Calculated properties

formula & system & theory & remark & result \\
\hline
a-Si$_3$N$_4$ slab terminated by NH$_2$ (4.3 nm⁻²) and NH (4.3 nm⁻²) & reaction N-H* + AlMe3 → N-AlMe2* + CH4 (AlMe3 = trimethylaluminium), cell footprint 1.16 nm², gas pressure set to 10 Pa & transition-state theory on ωB97M-V//r²SCAN+rVV10 & r2SCAN+rVV10 missed its lab check on sticking probabilities; its edge-sharing tetrahedra may be unusually reactive; one patch of a glass that a learned potential made; the slab has a lower form & Arrhenius activation energy of the reaction from the adsorbed state (250 °C) 1.09 eV; log10 of the rate constant of the reaction from the adsorbed state in s⁻¹ (250 °C) 2.0; log10 of the reverse rate constant in s⁻¹ (250 °C) -0.1; log10 of the reaction probability per collision (250 °C) -2.1 \\
a-Al$_2$O$_3$ (7.2 OH/nm²) & reaction O-H* + MoOCl4 → O-MoOCl3* + HCl at a full inhibitor layer of acetic acid (bound by AcOH + OH* → C2H3O2* + H2O; 5.4 per nm²), cell footprint 1.11 nm², gas pressure set to 10 Pa & transition-state theory on HSE06-D3(BJ)//r²SCAN+rVV10 & not checked against measurements; one patch of a glass that a learned potential made; the reference layer relaxed to a lower form; the slab has a lower form; with estimated vibrations & Arrhenius activation energy of the reaction from the adsorbed state (400 °C) 3.08 eV; log10 of the rate constant of the reaction from the adsorbed state in s⁻¹ (400 °C) -9.9; log10 of the reverse rate constant in s⁻¹ (400 °C) 0.8; Arrhenius activation energy of desorption of the gaseous product (400 °C) 0.26 eV; log10 of the rate constant of desorption of the gaseous product in s⁻¹ (400 °C) 12.3; log10 of the reaction probability per collision (400 °C) -20.3 \\
InGaZnO$_4$ with an amorphous structure & O atom (bonded to 1 Ga and 3 Zn; 3.20 Å from the defect) at an O vacancy holding one H (charge -1; as H on metal; the missing O was bonded to 1 In, 1 Ga and 2 Zn; nearest metals Zn at 1.9 Å, Zn at 2.1 Å, In at 2.7 Å, Ga at 2.7 Å and Zn at 3.1 Å) & LAK on r²SCAN geometries & such values missed their lab check; a learned potential made the glass; metals trap two of the electrons, and in HSE06 such forms are almost never as stable as charge +1 & quadrupole coupling C_Q of ¹⁷O -3.81 MHz \\
H-passivated Si(100)-2×1 surface with H–Si–Si–H dimers & ordered monolayer of the alkene C4H8 (Si-H* + R-CH=CH2 → Si-CH2CH2R*, R = ethyl), 3.38 molecules per square nanometre, with 2 in the computational cell & rev-vdW-DF2 & this kind of calculation missed its lab check & monolayer thickness (from the uncoated surface's top atom to the molecules', not counting H) 3.8 Å \\